DFT results

When Ag2GaSn (P4/mmm) is calculated with r2SCAN meta-GGA, the interband imaginary permittivity ε″ at 0.5 eV is 79, the interband imaginary permittivity ε″ at 0.75 eV is 20, the interband imaginary permittivity ε″ at 1 eV is 11, the interband imaginary permittivity ε″ at 1.25 eV is 9.2, the interband imaginary permittivity ε″ at 1.5 eV is 12 and the interband imaginary permittivity ε″ at 2 eV is 15. We ran r2SCAN meta-GGA on trigonal Zr2Pd4In3 (P-3m1) and found that its interband imaginary permittivity ε″ at 0.5 eV is 53, its interband imaginary permittivity ε″ at 0.75 eV is 38, its interband imaginary permittivity ε″ at 1 eV is 28, its interband imaginary permittivity ε″ at 1.25 eV is 25, its interband imaginary permittivity ε″ at 1.5 eV is 23 and its interband imaginary permittivity ε″ at 2 eV is 15. When Zr3Sn (Pm-3m) is calculated with r2SCAN meta-GGA, the interband imaginary permittivity ε″ at 3 eV is 14 and the interband imaginary permittivity ε″ at 5 eV is 10. When tetragonal MgRh5In4 (P4/mmm) is calculated with r2SCAN meta-GGA, the interband imaginary permittivity ε″ at 0.5 eV is 25, the interband imaginary permittivity ε″ at 0.75 eV is 24, the interband imaginary permittivity ε″ at 1 eV is 25, the interband imaginary permittivity ε″ at 1.25 eV is 24, the interband imaginary permittivity ε″ at 1.5 eV is 21 and the interband imaginary permittivity ε″ at 2 eV is 18. When orthorhombic SrRhCu2 (Pmmn) is calculated with r2SCAN meta-GGA, the interband imaginary permittivity ε″ at 3 eV is 10 and the interband imaginary permittivity ε″ at 5 eV is 3.9. We ran r2SCAN meta-GGA on CaPt2Ga2 (I4/mmm) and found that its interband imaginary permittivity ε″ at 0.5 eV is 45, its interband imaginary permittivity ε″ at 0.75 eV is 49, its interband imaginary permittivity ε″ at 1 eV is 33, its interband imaginary permittivity ε″ at 1.25 eV is 29, its interband imaginary permittivity ε″ at 1.5 eV is 28 and its interband imaginary permittivity ε″ at 2 eV is 14. We ran r2SCAN meta-GGA on Ba2CuAl4Si3 (P-4m2) and found that its interband imaginary permittivity ε″ at 3 eV is 16 and its interband imaginary permittivity ε″ at 5 eV is 7.3. We ran r2SCAN meta-GGA on orthorhombic Cu4GaGe (Cmcm) and found that its interband imaginary permittivity ε″ at 0.5 eV is 111, its interband imaginary permittivity ε″ at 0.75 eV is 61, its interband imaginary permittivity ε″ at 1 eV is 35, its interband imaginary permittivity ε″ at 1.25 eV is 25, its interband imaginary permittivity ε″ at 1.5 eV is 23 and its interband imaginary permittivity ε″ at 2 eV is 15. When cubic Sr2Au6Ga (Fm-3m) is calculated with r2SCAN meta-GGA, the interband imaginary permittivity ε″ at 3 eV is 4.2 and the interband imaginary permittivity ε″ at 5 eV is 4.2. When orthorhombic Sc2Zn5Ga (Cmcm) is calculated with r2SCAN meta-GGA, the interband imaginary permittivity ε″ at 0.5 eV is 97, the interband imaginary permittivity ε″ at 0.75 eV is 55, the interband imaginary permittivity ε″ at 1 eV is 36, the interband imaginary permittivity ε″ at 1.25 eV is 35, the interband imaginary permittivity ε″ at 1.5 eV is 26 and the interband imaginary permittivity ε″ at 2 eV is 14. When monoclinic MgAg4Al3 (C2/m) is calculated with r2SCAN meta-GGA, the interband imaginary permittivity ε″ at 3 eV is 15 and the interband imaginary permittivity ε″ at 5 eV is 2.3. When CrB-type yttrium monosilicide is calculated with r2SCAN meta-GGA, the interband imaginary permittivity ε″ at 0.5 eV is 11, the interband imaginary permittivity ε″ at 0.75 eV is 23, the interband imaginary permittivity ε″ at 1 eV is 18, the interband imaginary permittivity ε″ at 1.25 eV is 13, the interband imaginary permittivity ε″ at 1.5 eV is 12 and the interband imaginary permittivity ε″ at 2 eV is 15. We ran r2SCAN meta-GGA on monoclinic Cu5Au6Ga (P2/m) and found that its interband imaginary permittivity ε″ at 0.5 eV is 76, its interband imaginary permittivity ε″ at 0.75 eV is 50, its interband imaginary permittivity ε″ at 1 eV is 22, its interband imaginary permittivity ε″ at 1.25 eV is 11, its interband imaginary permittivity ε″ at 1.5 eV is 6.4 and its interband imaginary permittivity ε″ at 2 eV is 6.7. When monoclinic bismuth antimonide (P2/m) is calculated with r2SCAN+rVV10, the interband imaginary permittivity ε″ at 0.5 eV is 75, the interband imaginary permittivity ε″ at 0.75 eV is 59, the interband imaginary permittivity ε″ at 1 eV is 58, the interband imaginary permittivity ε″ at 1.25 eV is 63, the interband imaginary permittivity ε″ at 1.5 eV is 50 and the interband imaginary permittivity ε″ at 2 eV is 43. We ran r2SCAN meta-GGA on hexagonal Ba5Ga2Al3Ge (P-6m2) and found that its interband imaginary permittivity ε″ at 3 eV is 16 and its interband imaginary permittivity ε″ at 5 eV is 4.4. When monoclinic LaRhSi2 (P21/m) is calculated with r2SCAN meta-GGA, the interband imaginary permittivity ε″ at 3 eV is 13 and the interband imaginary permittivity ε″ at 5 eV is 8.4. We ran r2SCAN meta-GGA on orthorhombic NdCoAl4 (Pmma) and found that its interband imaginary permittivity ε″ at 0.5 eV is 21, its interband imaginary permittivity ε″ at 0.75 eV is 21, its interband imaginary permittivity ε″ at 1 eV is 29, its interband imaginary permittivity ε″ at 1.25 eV is 45, its interband imaginary permittivity ε″ at 1.5 eV is 41 and its interband imaginary permittivity ε″ at 2 eV is 23. When tetragonal CrRh5Pd2 (I4/mmm) is calculated with r2SCAN meta-GGA, the interband imaginary permittivity ε″ at 0.5 eV is 174, the interband imaginary permittivity ε″ at 0.75 eV is 102, the interband imaginary permittivity ε″ at 1 eV is 69, the interband imaginary permittivity ε″ at 1.25 eV is 54, the interband imaginary permittivity ε″ at 1.5 eV is 43 and the interband imaginary permittivity ε″ at 2 eV is 33. We ran r2SCAN meta-GGA on orthorhombic SrIn2Ga (Amm2) and found that its interband imaginary permittivity ε″ at 3 eV is 13 and its interband imaginary permittivity ε″ at 5 eV is 3.4. When La3Rh2Au4 (C2/m) is calculated with r2SCAN meta-GGA, the interband imaginary permittivity ε″ at 0.5 eV is 47, the interband imaginary permittivity ε″ at 0.75 eV is 41, the interband imaginary permittivity ε″ at 1 eV is 27, the interband imaginary permittivity ε″ at 1.25 eV is 26, the interband imaginary permittivity ε″ at 1.5 eV is 23 and the interband imaginary permittivity ε″ at 2 eV is 18. We ran r2SCAN meta-GGA on tetragonal ordered Mg0.5Zn0.5Pd7 (P4/mmm) and found that its interband imaginary permittivity ε″ at 3 eV is 10 and its interband imaginary permittivity ε″ at 5 eV is 5.3. When filled skutterudite SrRu4P12 is calculated with r2SCAN meta-GGA, the interband imaginary permittivity ε″ at 3 eV is 13 and the interband imaginary permittivity ε″ at 5 eV is 16. When tetragonal CaIr2GaGe (P4/nmm) is calculated with r2SCAN meta-GGA, the interband imaginary permittivity ε″ at 0.5 eV is 45, the interband imaginary permittivity ε″ at 0.75 eV is 50, the interband imaginary permittivity ε″ at 1 eV is 35, the interband imaginary permittivity ε″ at 1.25 eV is 25, the interband imaginary permittivity ε″ at 1.5 eV is 23 and the interband imaginary permittivity ε″ at 2 eV is 20. When Ca2Pt3AuGe4 (P-4m2) is calculated with r2SCAN meta-GGA, the interband imaginary permittivity ε″ at 0.5 eV is 73, the interband imaginary permittivity ε″ at 0.75 eV is 51, the interband imaginary permittivity ε″ at 1 eV is 37, the interband imaginary permittivity ε″ at 1.25 eV is 24, the interband imaginary permittivity ε″ at 1.5 eV is 20 and the interband imaginary permittivity ε″ at 2 eV is 12. When tetragonal Co5Ir4 (I4/mmm) is calculated with r2SCAN meta-GGA, the interband imaginary permittivity ε″ at 0.5 eV is 133, the interband imaginary permittivity ε″ at 0.75 eV is 75, the interband imaginary permittivity ε″ at 1 eV is 57, the interband imaginary permittivity ε″ at 1.25 eV is 51, the interband imaginary permittivity ε″ at 1.5 eV is 39 and the interband imaginary permittivity ε″ at 2 eV is 30. We ran r2SCAN meta-GGA on NbV2Pt (P42/mmc) and found that its interband imaginary permittivity ε″ at 3 eV is 17 and its interband imaginary permittivity ε″ at 5 eV is 10. When Y2CoRh (P4/mmm) is calculated with r2SCAN meta-GGA, the interband imaginary permittivity ε″ at 0.5 eV is 46, the interband imaginary permittivity ε″ at 0.75 eV is 55, the interband imaginary permittivity ε″ at 1 eV is 48, the interband imaginary permittivity ε″ at 1.25 eV is 38, the interband imaginary permittivity ε″ at 1.5 eV is 29 and the interband imaginary permittivity ε″ at 2 eV is 19. When rhombohedral Y4Zn2GaAl (R-3m) is calculated with r2SCAN meta-GGA, the interband imaginary permittivity ε″ at 0.5 eV is 21, the interband imaginary permittivity ε″ at 0.75 eV is 12, the interband imaginary permittivity ε″ at 1 eV is 9.3, the interband imaginary permittivity ε″ at 1.25 eV is 26, the interband imaginary permittivity ε″ at 1.5 eV is 31 and the interband imaginary permittivity ε″ at 2 eV is 26. When tetragonal SrCa2Mg3 (P4/mmm) is calculated with r2SCAN meta-GGA, the interband imaginary permittivity ε″ at 0.5 eV is 20, the interband imaginary permittivity ε″ at 0.75 eV is 8.5, the interband imaginary permittivity ε″ at 1 eV is 11, the interband imaginary permittivity ε″ at 1.25 eV is 10, the interband imaginary permittivity ε″ at 1.5 eV is 8.5 and the interband imaginary permittivity ε″ at 2 eV is 10. When Zr2CS MAX phase (P63/mmc) is calculated with r2SCAN meta-GGA, the interband imaginary permittivity ε″ at 0.5 eV is 45, the interband imaginary permittivity ε″ at 0.75 eV is 41, the interband imaginary permittivity ε″ at 1 eV is 36, the interband imaginary permittivity ε″ at 1.25 eV is 30, the interband imaginary permittivity ε″ at 1.5 eV is 20 and the interband imaginary permittivity ε″ at 2 eV is 11. When hexagonal Ca3Ga2Al3 (P63/mmc) is calculated with r2SCAN meta-GGA, the interband imaginary permittivity ε″ at 3 eV is 12 and the interband imaginary permittivity ε″ at 5 eV is 6.0. We ran r2SCAN meta-GGA on monoclinic La8Ag2Zn (C2/m) and found that its interband imaginary permittivity ε″ at 0.5 eV is 92, its interband imaginary permittivity ε″ at 0.75 eV is 62, its interband imaginary permittivity ε″ at 1 eV is 48, its interband imaginary permittivity ε″ at 1.25 eV is 40, its interband imaginary permittivity ε″ at 1.5 eV is 32 and its interband imaginary permittivity ε″ at 2 eV is 21.